Calculated properties

| formula | symmetry | case | functional | remark | result |
|---|---|---|---|---|---|
| orthorhombic MgCd₂ZnSTe₃ | Amm2 | - | PBEsol | doubtful: the gap is so narrow that the bands may be inverted | reciprocal of the direction-averaged inverse hole effective mass 0.160 m_0 |
| orthorhombic Na₂CdI₄ | Cmmm | - | r²SCAN | - | average volume per atom 37.0 Å³ per atom |
| monoclinic ordered Pt₄Sn₀.₅Ge₀.₅ | C2/m | - | MACE-MPA-0 (machine-learned potential) | - | GH 49.00 GPa; Young's modulus (Voigt–Reuss–Hill average) 135.3 GPa; Poisson's ratio νH in the Hill approximation 0.381; polycrystalline longitudinal sound velocity 3.899 km/s; S-wave velocity of the polycrystalline material 1.712 km/s; elastic Debye temperature θD 222.1 K |
| orthorhombic Sc₂InAlN₄ | Cmmm | -3% biaxial strain in (100), no Poisson relaxation | r²SCAN | - | average distance from each atom to its closest neighbor 2.122 Å; shortest bond length from Sc to its first coordination sphere 2.172 Å; longest Sc bond length in the first coordination shell 2.188 Å |
| orthorhombic Ir₃Zn | Cmmm | - | LDA (VWN) | - | calculated band-gap energy 0.00 eV |
| cubic V₆Sn₂O | Fm-3m | - | r²SCAN | - | theoretical density 7.439 g/cm3; average distance from each atom to its closest neighbor 2.228 Å; cell parameter a 7.933 Å; d_avg (V site to first-shell neighbours) 2.063 Å |
| cubic TiTa₂Mo | Fm-3m | - | PBEsol | - | second-order elastic constant C44 61.28 GPa; isotropically averaged Drude plasma energy 7.748 eV; ρ × λ (directional average) 4.330 10⁻¹⁶ Ω m²; Poisson's ratio νH in the Hill approximation 0.360; polycrystalline longitudinal sound velocity 4.725 km/s; S-wave velocity of the polycrystalline material 2.212 km/s |
| tetragonal MgRh₂NiC | P4/mmm | -0.8% (110) biaxial strain | r²SCAN | without LO-TO splitting | highest optical phonon frequency at Γ 565 cm⁻¹ |
| trigonal TlCdInI₆ | P312 | - | PBEsol | - | average electronic part of the relative permittivity 5.615; static refractive index n(0) averaged over directions 2.370 |
| trigonal Mg₄HgZnTe₆ | P3m1 | constrained to the Cd₄HgZnTe₆ lattice | HSE06 | without LO-TO splitting | highest optical phonon frequency at Γ 270 cm⁻¹ |
| rhombohedral ZnGePAs | R3m | under 4 GPa | PBEsol | - | average volume per atom 20.1 Å³ per atom |
| cubic ordered Sr₀.₅Ca₀.₅Au | Fm-3m | - | HSE06 | - | second-order elastic constant C44 14.42 GPa; Poisson's ratio νH in the Hill approximation 0.330; polycrystalline longitudinal sound velocity 2.777 km/s; S-wave velocity of the polycrystalline material 1.400 km/s; elastic Debye temperature θD 156.8 K |
| trigonal NiCuPb₂ | P-3m1 | - | MS2 | - | density of states within about 0.2 eV of the Fermi energy 0.511 states/eV per atom; average Fermi velocity 7.536 10⁵ m/s |
| Pt4Zn3Al | I4/mmm | - | SevenNet-l3i5 (machine-learned potential) | - | ΔHf -0.70 eV per atom |
| orthorhombic MnFeB₂ | Imm2 | - | MACE-MPA-0 (machine-learned potential) | without LO-TO splitting | highest optical phonon frequency at Γ 751 cm⁻¹ |
| Ta2Ti2GeSi | P4mm | on the lattice of Zr2Ti2GeSi | HSE06 | without LO-TO splitting | highest optical phonon frequency at Γ 366 cm⁻¹ |
| MgY2Rh2 | Immm | - | PBEsol | - | average volume per atom 20.3 Å³ per atom |
| Nb4Rh | I4/m | - | SevenNet-l3i5 (machine-learned potential) | without LO-TO splitting | highest optical phonon frequency at Γ 188 cm⁻¹ |
| NaAlBiH | P63mc | - | WC | - | calculated lowest direct bandgap 0.784 eV |
| tetragonal Y₂VBiO₈ | I-4m2 | - | HLE16 | doubtful | reciprocal of the direction-averaged inverse hole effective mass 6.256 m_0 |
| Sr2Pd2SbAs | C2/m | - | r²SCAN | - | ΔHf -1.05 eV per atom |
| TaWS3Te | P3m1 | +1% uniaxial strain along [1-100] | TASK | - | calculated band-gap energy 0.00 eV |
| rhombohedral ordered Mg₀.₄Cd₀.₆S | R-3m | -2% (10-10) biaxial strain | PBEsol | doubtful | average electronic part of the relative permittivity 7.548; static refractive index n(0) averaged over directions 2.747 |
| rhombohedral Mg₂Pb₃S₃Se₂ | R-3m | -2% (10-10) biaxial strain | HSE06 | - | calculated lowest direct bandgap 1.257 eV; energy difference ΔE with respect to the unstrained lattice 6.363 meV per atom; mean in-plane stress σ∥ (positive = tensile) -2.157 GPa |